Simulation summary

Q: What does PBEsol give for randomly placed I atoms on Ta sites in Ta (Im-3m) (3.0 per 100 lattice sites)?
A: The typical I–I nearest-neighbor distance is 4.83 angstrom, the typical shortest I–Ta distance for each I atom is 2.84 angstrom and the typical Ta–Ta nearest-neighbor distance is 2.80 angstrom.